compound  case  method  remark  result
parallel bilayer of CdI2-type ZnBr2 on ZrSe2 with its upper layer shifted 1/6 of the cell's long diagonal from AbC CaB stacking  commensurate cell strained to a common lattice, A/B/C lettering from the lowest plane up, upper case for anions, AbC AbC at a shift of 1/3  r2SCAN+rVV10  not checked against measurements  total energy referenced to the AbC AbC stacking order 42.02 meV per unit cell; interlayer distance between facing atomic planes 3.540 Å; out-of-plane potential difference (top minus bottom, in vacuum) 112.8 mV
AbC BcA parallel bilayer, CdI2-type ZnBr2 on HfSe2  registry given bottom first, anions in caps, strained to a shared lattice constant a  rev-vdW-DF2  not checked against measurements; sensitive to the choice of valence shells  total energy referenced to the AbC AbC stacking order 11.58 meV per unit cell; interlayer distance between facing atomic planes 3.235 Å
ZrSSe on PtSe2 with the Se plane at the interface (Se-Zr-S upward), midway between AbC AbC and AbC BcA stacking  registry given bottom first, anions in caps, strained to a shared lattice constant a  rev-vdW-DF2  not checked against measurements; sensitive to the choice of valence shells  total energy referenced to the AbC AbC stacking order 38.68 meV per unit cell; interlayer distance between facing atomic planes 3.103 Å
parallel bilayer of CaI2 in AbC CaB stacking  stacking listed bottom to top, anions in uppercase  DFT (LDA)  not checked against measurements  total energy referenced to the AbC AbC stacking order 63.85 meV per unit cell; interlayer distance between facing atomic planes 4.048 Å
SnSe2 under ZrSSe (Se-Zr-S from the bottom), AbC CaB-stacked bilayer  registry given bottom first, anions in caps, strained to a shared lattice constant a  rev-vdW-DF2  not checked against measurements; sensitive to the choice of valence shells  total energy referenced to the AbC AbC stacking order 87.96 meV per unit cell; interlayer distance between facing atomic planes 3.639 Å
PtSSe on SnS2 with the Se plane at the interface (Se-Pt-S upward), AbC BcA stacking  registry given bottom first, anions in caps, strained to a shared lattice constant a  DFT (LDA)  not checked against measurements  total energy referenced to the AbC AbC stacking order -5.86 meV per unit cell; interlayer distance between facing atomic planes 2.799 Å; out-of-plane potential difference (top minus bottom, in vacuum) -623.3 mV; interlayer shear mode of rigid layers 21.2 1/cm; interlayer breathing mode frequency in the rigid-layer approximation 34.6 1/cm